With rVV10, we obtain for a free-standing 2D crystal of MoWTaS₆ (Cm) (1 layer thick) a ΔE_f of -0.91 eV per atom.